hybrid DFT (HSE06) run on Ti4SbN2S (P-6m2), on the lattice of Ti4AsN2S finished: calculated energy band gap = 0.00 eV